Simulation summary

optB88-vdW//rev-vdW-DF2 predicts that the reaction acac* → CH3C(CH)O* + CH3CO* on Ir(211) (acac: acetylacetonate) (remark: not checked against measurements) has a reaction energy (each species adsorbed separately) of -0.56 eV.
r2SCAN meta-GGA predicts that F_O in a-InGaZnO4 (at an O site originally bonded to Ga at 1.92 Å, Zn at 1.94 Å, Zn at 1.99 Å, Zn at 2.06 Å) (remark: a learned potential made the glass; not checked against measurements; one site in one model) has a reaction energy of filling the O vacancy (negative if favourable) (from ½F2, charge 0 when empty and +1 when filled, Fermi level at the conduction band minimum) of -4.66 eV and a reaction energy of filling the O vacancy (negative if favourable) (from ½F2, charge +2 when empty and +1 when filled, Fermi level at the conduction band minimum) of -4.78 eV.
rev-vdW-DF2//r²SCAN+rVV10 predicts that the reaction 1/2 Cl2(g) → Cl(surface) on initially bare W(110), after adsorbing 4.7 Cl per nm² (0.85 nm² cell) (remark: r2SCAN+rVV10 missed its lab check) has a mean reaction energy (from zero up to this coverage) of -2.82 eV and a mean reaction energy (from 3.5 per nm² up to this coverage) of -2.78 eV.
rev-vdW-DF2//r²SCAN+rVV10 gives the reaction Ru(EtCp)2 → C14H17Ru* + H* (by C-H scission; Ru(EtCp)2 = bis(ethylcyclopentadienyl)ruthenium) at a full inhibitor layer of methanethiol (bound by MeSH → CH3S* + ½ H2; 6.1 per nm²), less one molecule per cell, on bare copper(111) (1.48 nm² cell) (remark: not checked against measurements; the inhibitors move aside, over an unknown barrier) a reaction energy (from the separated reactants to the adsorbed products) of 0.59 eV.
HSE06-D3(BJ)//r²SCAN+rVV10 gives the reaction AsH3(g) + Cl* → AsH2* + HCl(g) (exchange with a surface group; the two bonds swap partners) at a surface Si atom on Cl-terminated Si(110) (1.25 nm² cell) (remark: not checked against measurements; includes a rearrangement after desorption; includes the strain of a crowded layer) an overall barrier (largest rise from any state to a later one, desorption included) of 3.12 eV.
harmonic transition-state theory on optB88-vdW//rev-vdW-DF2 predicts that the elementary step CH2CHCH2* → CH2CH* + CH2* on CoSi(100) with mixed Co/Si termination (remark: the same calculation in rev-vdW-DF2 missed its lab check on barriers; the barrier may be too low, as DFT didn't follow the whole path) has a log10 of the forward rate constant in s⁻¹ (200 °C) of 1.2, a log10 of the forward rate constant in s⁻¹ (300 °C) of 3.3, a log10 of the forward rate constant in s⁻¹ (400 °C) of 4.8 and a log10 of the backward rate constant in s⁻¹ (300 °C, per site at unit coverages) of 6.2.
ωB97M-V//ωB97X-D3(BJ) gives dissociative electron ionisation of an isolated ScCl2I molecule into ScCl2⁺, atomic iodine and 2 outgoing electrons (remark: not checked against measurements) a thermochemical threshold energy at 0 K of 10.68 eV.
r²SCAN+rVV10 predicts that Si(OEt)4 adsorbed on bare TiN(100) (coverage 0.86 per nm², intact) has a net Bader charge on the adsorbate of -0.05 e and a work function change on adsorption of -0.55 eV.
GGA-PBEsol predicts that As-for-Si substitution at the Σ5 (310)[001] STGB of fluorite CoSi2 (one solute atom per 0.89 nm²) (remark: not checked against measurements) has a segregation energy from a substitutional site in bulk CoSi2 (negative if bound) (most stable site) of -0.69 eV.
optB88-vdW//rev-vdW-DF2 gives adsorbed TaF3 on Al-terminated Al3Ta(110) (remark: the same calculation in rev-vdW-DF2 missed its lab check on binding energies) a harmonic free energy of adsorption at 10 Pa (200 °C) of -2.02 eV, a harmonic free energy of adsorption at 10 Pa (300 °C) of -1.75 eV and a harmonic free energy of adsorption at 10 Pa (400 °C) of -1.48 eV.
ωB97M-V/SMD//B3LYP-D4 predicts that the second transition state in the aqueous cleavage of the Si-N bond of Si(OH)3-NH2 (a cluster model of silicon nitride) by water (helped by F⁻) (3 further explicit waters, etchant at 1 mol/L, associative path; at this point: Si-N breaks and H transfer) has a Si-N Wiberg bond order (bond to the leaving group) of 0.21, an intrinsic atomic orbital charge on the central Si of 1.84 e and an intrinsic atomic orbital charge on the leaving N of -0.80 e.
harmonic transition-state theory on RPBE//rev-vdW-DF2 gives the reaction TaBr* → Ta* + Br* on N-terminated ε-TaN(10-11) a log10 of the forward rate constant in s⁻¹ (200 °C) of 4.3, a log10 of the forward rate constant in s⁻¹ (300 °C) of 5.7, a log10 of the forward rate constant in s⁻¹ (400 °C) of 6.7 and a log10 of the backward rate constant in s⁻¹ (300 °C, per site at unit coverages) of 11.8.
PBE0-D3(BJ)//ωB97X-D3(BJ) predicts that the gas-phase dissociative ionization e⁻ + InF2I → InF2⁺ + I + 2 e⁻ (remark: not checked against measurements) has a thermochemical threshold energy at 0 K of 11.61 eV.
r²SCAN+rVV10 predicts that the reaction O-Sn(NMe2)3* + O3 → O-Sn(NMe2)2(NMeCH2-OOOH)* (oxidant's insertion; following O-H* + Sn(NMe2)4 → O-Sn(NMe2)3* + HNMe2; the grafted Sn is bonded to one O of the surface) on α-cristobalite SiO2(101) with 4.9 single silanols per nm² (1.63 nm² cell) (remark: not checked against measurements; an electron probably moves on adsorption; the surface has already gained unpaired spins) has an adsorption energy before reaction (negative if bound) of -1.39 eV.
transition-state theory on r²SCAN+rVV10 predicts that the reaction Si-O + H2O → Si-OH + H-O of one molecule with one Si-O bond in organosilicate glass (SiCOH) with CH2 as a quarter of its bridges (modelled as Si32C16O48H32) (at one 1.63 Å bond picked for a low transition state, with the attacked Si bonded to 4 O, and the leaving O to 2 Si at an angle of 134° to the bond) (remark: not checked against measurements; the glass is a bond-switching model; may be several orders of magnitude too high; no tunnelling or back reaction) has a log10 of the rate constant in s⁻¹ (once the molecule is beside the bond, 25 °C) of -10.4 and a log10 of the rate per bond in s⁻¹ (in equilibrium with the gas at 1 bar, 25 °C) of -10.4.
HSE06 ΔSCF on r²SCAN+rVV10 geometries predicts that an O atom (bonded to Mo, and to Zr of the surface) of intact adsorbed MoO2Cl2 on ZrO2(-111) (monoclinic, hydroxylated, bridging OH at 4.5 nm⁻²) (coverage 0.75 per nm²) (remark: its lab check passed, but had no case like this; a bond of the surface opens) has a core-level O 1s binding energy (from the vacuum level of the adsorbate-free surface, calibrated to one measured line) of 535.67 eV and a core-level O 1s binding-energy shift (relative to the substrate's own line) of 1.03 eV.
optB88-vdW//r²SCAN+rVV10 gives the reaction Ru(dmbd)(CO)3 → Ru(dmbd)(CO)2* + CO (Ru(dmbd)(CO)3 = tricarbonyl(2,3-dimethylbutadiene)ruthenium) on amorphous Ta2O5 with 4.7 OH per nm² (1.27 nm² cell) (remark: not checked against measurements; one patch of a glass that a learned potential made; other bonds change too; the slab has a lower form) a reaction energy (from the separated reactants to the adsorbed products) of -0.22 eV, a reaction energy (from the separated reactants to the separated products) of 0.10 eV and a desorption energy of the gaseous product of 0.32 eV.
ωB97X-D3(BJ) gives gaseous Sn(NH2)3⁻ (singlet, anion of: triamidotin) a Hirshfeld charge on the Sn atom of 0.05 e and a Hirshfeld charge on each amido ligand of -0.35 e.
RPBE + Boltzmann transport gives D022 Al3V (I4/mmm) (D022 structure) (remark: the same calculation in r2SCAN missed its lab check) a phonon-limited resistivity at 295 K (along a) of 42.6 μΩ cm, a phonon-limited resistivity at 295 K (along c) of 28.0 μΩ cm and a phonon-limited resistivity at 295 K (averaged over directions) of 36.3 μΩ cm.
r²SCAN+rVV10//rev-vdW-DF2 gives c-C5(ads) → CCCCC(ads) on Mo(110) (ring-C5: a ring of bare carbon atoms) (remark: not checked against measurements) a reaction energy (each species adsorbed separately) of -1.44 eV.
B2GP-PLYP-D3(BJ)//ωB97X-D3(BJ) gives gaseous SbFBr (name: bromofluoroantimony) (remark: not checked against measurements) a vertical ionization energy of 8.35 eV, an adiabatic ionization energy of 8.29 eV and a vertical electron affinity of 1.43 eV.
ωB97M-V//PBE0-D3(BJ) predicts that the gas-phase reaction S(OiPr)2 → S(OH)(OiPr) + propene (remark: not checked against measurements) has a reaction enthalpy at 298 K of 76.6 kJ/mol, a Gibbs energy of reaction at 298 K and 1 bar of 20 kJ/mol, a Gibbs energy of reaction at 500 K and 1 bar of -20 kJ/mol and a Gibbs energy of reaction at 700 K and 1 bar of -59 kJ/mol.
r²SCAN with semicore states gives the 42 Zn atoms in amorphous multicomponent oxide with In, Ga and Zn cations in a mole ratio of 1:3:6 (defect-free, quenched sample 4) (remark: such values missed their lab check; a learned potential made the glass) a mean size of the quadrupole coupling C_Q of ⁶⁷Zn (over all) of 23.5 MHz, a mean size of the quadrupole coupling C_Q of ⁶⁷Zn (over the 33 bonded to 4 O) of 23.5 MHz and a mean size of the quadrupole coupling C_Q of ⁶⁷Zn (over the 7 bonded to 5 O) of 19.3 MHz.
r²SCAN+rVV10 on r²SCAN geometries predicts that interstitially incorporated Li in H-containing amorphous SiBCN (8% H) (Fermi level at mid-gap) (remark: not checked against measurements; the glass is a bond-switching model; the guest binds to a flaw of the glass in some cells) has a most stable charge state of 1 e.
GGA-PBEsol gives Nb_Si-V_Si pair in NbSi2 (P6_222) (remark: the same calculation in r2SCAN missed its lab check on diffusion in compounds) a migration barrier (along c) of 1.70 eV and an activation energy of diffusion, formation plus migration (along c, stoichiometric crystal at 300 °C) of 6.05 eV.
r2SCAN meta-GGA predicts that an In atom (bonded to 6 O; 3.81 Å from the defect) at interstitial H (charge -1; as a hydroxyl; nearest metals In at 2.6 Å, In at 2.6 Å, Ga at 2.7 Å, Zn at 2.8 Å and In at 3.1 Å) in amorphous multicomponent oxide with In, Ga and Zn cations in a mole ratio of 3:1:2 (remark: not checked against measurements; a learned potential made the glass; it may ionize in a larger cell; metals trap two of the electrons, and in HSE06 such forms are almost never as stable as charge +1; without the cell's charged background, about 0.2 eV higher per unit of positive charge; with the core hole its sign may differ) has an initial-state In 1s binding-energy shift (relative to its element's mean in the defect-free film) of -0.36 eV and an initial-state In 1s binding-energy shift (relative to the same atom without the defect) of -0.20 eV.
r2SCAN meta-GGA predicts that normal Ga-O bond near the interface of a-HfO2 on a-InGa3Zn2O8 (2.2 Å into the amorphous InGa3Zn2O8 from interface 1, total charge 0, reaction: Ga-O + NH3 → Ga-NH2 + H-O) (remark: one path at one site in one model; not checked against measurements) has an energy of the initial state relative to the neutral site alone and NH3 in the gas of 0.30 eV.
CCSD(T)//ωB97X-D3(BJ) predicts that the gas-phase dissociative electron attachment e⁻ + SiH3(NEtMe) → SiH3 + NEtMe⁻ (remark: not checked against measurements) has a thermochemical threshold energy at 0 K of 3.18 eV.
HISS predicts that chlorine substituting for oxygen in amorphous indium gallium oxide with In:Ga = 2:1 (at an O site originally bonded to Ga at 1.85 Å, In at 2.17 Å, In at 2.18 Å, Ga at 2.23 Å) (remark: a learned potential made the glass; not checked against measurements; one site in one model) has a transition level below conduction band (+1/-1) of -0.64 eV.
ωB97M-V with measured sublimation enthalpies and rev-vdW-DF2's formation energy of the solid gives the reaction TiCl4(g) + 4 SiH2I2(g) → TiSi2(s) + 2 SiI2(g) + 4 HCl(g) + 4 HI(g), per TiCl4 consumed (remark: this method missed its lab check) a reaction enthalpy at 298 K of 7.05 eV.
LAK + Boltzmann transport predicts that D513 Ni2Al3(11-20) with one adsorbed H atom per cell (135 Å² surface cell) (remark: the same calculation in r2SCAN missed its lab check on pure metals) has a diffuseness 1 - p of electron scattering (share of drift momentum lost, 0 if specular) of 0.138, an added resistivity times thickness per surface of a thick film (averaged over current directions) of 4.35 μΩ cm nm, an added resistivity times thickness per surface of a thick film (current along [0001]) of 5.02 μΩ cm nm, an added resistivity times thickness per surface of a thick film (current along [1-100]) of 3.69 μΩ cm nm, a diffuse-scattering cross-section per defect of 9.3 Å² and a rise in resistivity times thickness over the clean surface's, scaled to one defect per nm² of 2.94 μΩ cm nm.
rev-vdW-DF2 predicts that the reaction H2O* + Cl* → HCl* + OH* on Si-terminated NiSi2(111) (remark: this method missed its lab check; a lower minimum lies just before the saddle; the top lies below the separated reactants or products) has an activation barrier from the separately adsorbed reactants of 0.15 eV.